{"compound": "ordered Hf0.5Zr0.5O2", "space_group": "Pc", "system": "C-Mg pair (CO–MgHf), polar orthorhombic phase, Hf and Zr in alternate (001) planes, charge +1, spin 1/2, on the O site with 2 Hf and 1 Zr at a mean 2.11 Å, about C1 symmetry, nucleus: O with 1 C at 1.38 Å, 1 Mg at 2.12 Å, 1 Zr at 2.31 Å and 1 Hf at 2.67 Å, 1.38 Å from the atom with the most spin", "method": "HSE", "remark": "this charge is never the stable one", "oxygen-17 hyperfine interaction tensor eigenvalue closest to zero [MHz]": 1.51, "principal component of A(¹⁷O) with the second-largest magnitude [MHz]": 2.93, "¹⁷O A-tensor eigenvalue of largest magnitude [MHz]": -57.4, "core spin-polarisation contribution to A_iso(¹⁷O) [MHz]": 15.0}